Simulation summary

Within rev-vdW-DF2, the (100) surface of SrCa2Zn2 [Cmmm] (4.4 Å film) is found to have a workfunction of 2.8 eV. Within r²SCAN, the neutral Ca self-interstitial (Caᵢ) in CaIn₂O₆Ti [R3] (40-atom supercell, referenced to the pure elements) (remark: doubtful) is found to have a defect formation energy of 0.9 eV. Within r²SCAN, B₂Ba₃Pt₇ [C2/m] is found to have a DOS within ~0.4 eV of E_F of 0.265 states/eV per atom. Within HSE, germanium (Ge) [P3̄m1] is found to have a calculated largest energy gap near the Fermi level of 0.374 eV and a calculated gap between the highest occupied and lowest unoccupied levels of 0.374 eV.